Compound & Space group & Theory & Remark & Maximum zone-center phonon frequency (no LO-TO splitting) [cm^-1] \\
\hline
IrAgZnGa & F-43m, #216 & DFT (r2SCAN) & without LO-TO splitting & 173 \\